Calculated properties

CuCrO4 in P-1 | r2SCAN+U+rVV10 | average volume per atom: 14.1 A^3/atom
PdTi39N40 in I4/m | r2SCAN | density: 5.51 g/cm³ | atomisation energy per atom: 6.59 eV/atom | electronic density of states at the Fermi level N(EF): 0.40 per eV per atom
Zn2GaS3I in Pnma, (001) surface | r2SCAN+rVV10 | surface energy per unit area: 0.20 J/m2
perovskite SrHfS3 in Pnma, (101) surface | r2SCAN | surface energy per unit area: 0.69 J/m2
Li4AgI5 in Pna21 | r2SCAN+rVV10 | enthalpy of formation: -1.14 eV/atom
KNbO2 in P63/mmc | r2SCANh | enthalpy of formation: -2.33 eV/atom
YPa3N6 in Ia-3 | r2SCAN | enthalpy of formation: -1.94 eV/atom
BaMg5Ge3 in Pnma | mBJ | calculated difference between the lowest direct gap and the fundamental band gap in mBJ: 0.00 eV
Zr3Pt3Sb4 in I-43d | HSE06 | calculated electronic band gap: 1.09 eV
Sr2BN2Br in R-3m | r2SCAN | net magnetization: 0.00 μ_B/atom
pyrochlore lutetium stannate, (111) surface | r2SCAN+U (remark: may be polar) | surface energy per unit area: 1.56 J/m2
Ag4TeS5 in I4/m | r2SCAN | net magnetization: 0.00 μ_B/atom